LaPdAs (P63/mmc) was studied in r2SCAN, where its modulus of elasticity in shear equals 42 GPa and its modulus of elasticity equals 110 GPa. Ba6Au3Sb (Amm2) was studied in r2SCAN, where its formation enthalpy equals -0.76 eV per atom.